Within r2SCAN, Mg4GeTe3S2 (Cm, No. 8) is found to have an average of the 6 shortest interatomic distances from the Te site of 2.964 angstrom.